| compound | system | functional | remark | result |
|---|---|---|---|---|
| lone gold atom on a free-standing one-layer 1H-WS2 membrane with a top-side S vacancy dimer | - | rev-vdW-DF2 on r2SCAN+rVV10 geometries | the same calculation in r2SCAN+rVV10 missed its lab check | binding energy (at its deepest site, against the free atom, positive if bound) 2.83 eV; energy relative to the free atom (at the transition state for passing through) 2.85 eV; energy relative to an adatom on the pristine sheet (at its deepest site) -2.01 eV; energy relative to an adatom on the pristine sheet (at the transition state for passing through) 3.67 eV |
| hydrogen adatom on oxygen-precovered molybdenum (110) (9.1 × 10¹⁴ O atoms/cm²) | A = 1.75 nm² | rev-vdW-DF2 | this method missed its lab check on clean surfaces; the clean surface's cell may differ in width | change in adsorption energy from the clean surface (positive if weaker) 0.16 eV |
| Cu2O(100) with 5.6×10¹⁴ cm⁻² bridging OH (copper native oxide model) | bis(ethylcyclopentadienyl)ruthenium adsorbed on a full inhibitor layer of acetylacetone (enol) (bound by Hacac + OH* → C5H7O2* + H2O; 2.8 per nm²), supercell area of 1.43 nm² | optB88-vdW//r2SCAN+rVV10 | not checked against measurements | molecular adsorption energy (negative if bound) -0.83 eV |
| reaction of SiH2I2 with CH3OH to form SiH2IOCH3 and HI in the gas phase | - | ωB97M-V//ωB97X-D3(BJ) | this method missed its lab check on activation energies; a lower saddle may exist | activation enthalpy at 298 K (from separated reactants, singlet path) 44.6 kJ/mol |